crystal	space group	functional	DOS(E_F) [per eV per atom]
tetragonal MgPt7Ge2Bi2	I4/mmm	DFT-r2SCAN	0.43
orthorhombic BaAg7Zn5	Imm2	DFT-r2SCAN	0.34